Simulation summary

* a single Mo adatom on Cu(100) with Cr in a quarter of its top layer: transition-state theory on RPBE with PBEsol's prefactor (remark: not checked against measurements; functionals disagree on its spin; the added element's arrangement is assumed) single-path hopping rate in the second most favourable direction at 25 °C 6.7e-05 s⁻¹, single-path hopping rate in the second most favourable direction at 100 °C 0.17 s⁻¹, single-path hopping rate in the second most favourable direction at 250 °C 1300 s⁻¹, single-path hopping rate in the second most favourable direction at 400 °C 180000 s⁻¹
* isolated Mn adatom on the bare GaAs(110) surface: transition-state theory on rev-vdW-DF2 with r²SCAN+rVV10's prefactor (remark: the same calculation in r2SCAN+rVV10 missed its lab check on barriers) single-path hopping rate in the second most favourable direction at 25 °C 2.6e-08 s⁻¹, single-path hopping rate in the second most favourable direction at 100 °C 0.00028 s⁻¹, single-path hopping rate in the second most favourable direction at 250 °C 11 s⁻¹, single-path hopping rate in the second most favourable direction at 400 °C 3900 s⁻¹
* a single H adatom on Mo(211): transition-state theory on PBEsol with r²SCAN+rVV10's prefactor (remark: the same calculation in r2SCAN+rVV10 missed its lab check on barriers) single-path hopping rate in the second most favourable direction at 25 °C 5.5e+06 s⁻¹, single-path hopping rate in the second most favourable direction at 100 °C 1e+08 s⁻¹, single-path hopping rate in the second most favourable direction at 250 °C 2.9e+09 s⁻¹, single-path hopping rate in the second most favourable direction at 400 °C 1.9e+10 s⁻¹
* isolated Si adatom on the bare RuO₂(110) surface: transition-state theory on rev-vdW-DF2 (remark: the same calculation in r2SCAN+rVV10 missed its lab check on barriers) single-path hopping rate in the second most favourable direction at 25 °C 7.5e-11 s⁻¹, single-path hopping rate in the second most favourable direction at 100 °C 2.7e-06 s⁻¹, single-path hopping rate in the second most favourable direction at 250 °C 0.42 s⁻¹, single-path hopping rate in the second most favourable direction at 400 °C 320 s⁻¹